Computed values

| formula | symmetry | system | method | remark | result |
|---|---|---|---|---|---|
| W4Nb3ReSn4 | Amm2, orthorhombic | - | PET-OMat-S (machine-learned potential) | - | volume per atom 19.9 Å^3/atom |
| NbCoNiAl | F-43m, cubic | -1.5% biaxial strain parallel to (001) | DFT-PBEsol | - | ρ_calc 7.712 g/cm³; average distance from each atom to its closest neighbor 2.552 Å; shortest Ni–neighbor distance in the first coordination shell 2.552 Å; maximum first-shell bond length around nickel 2.552 Å; ε_⊥ (normal to the (001) plane) 2.559 % |
| In2Al5As4P3 | R3m | - | DFT-HSE06 | - | calculated band gap 1.48 eV |
| Y2Ni6AlTl3 | C2/m | +2% biaxial strain in the (100) plane | DFT-PBEsol | - | N(E) within ~0.4 eV of E_F 0.860 states/eV per atom; elastic strain energy 4.645 meV per atom; mean in-plane normal stress in the tension-positive convention 2.157 GPa |
| ordered AuAl0.5Ga0.5O2 | R-3m, rhombohedral | - | r2SCAN+D3(BJ)-ATM | - | formation energy -1.72 eV atom⁻¹ |
| Sr2SnO2S2 | C2/m | - | DFT-r2SCAN | - | Hill shear modulus 32.40 GPa; modulus of elasticity (Hill average) 83.60 GPa; Voigt-Reuss-Hill Poisson ratio ν_VRH 0.290; v_L (polycrystal) 4.870 km/s; polycrystalline shear wave velocity 2.648 km/s |
| ZrTaSn2S8 | P2/m, monoclinic | -1.2% biaxial strain parallel to (100) | rev-vdW-DF2 | - | volume per atom 22.1 Å^3/atom |
| Ga2SeTe2 | Imm2 | - | DFT-r2SCAN | doubtful | electron effective mass m* 0.16 m_0 |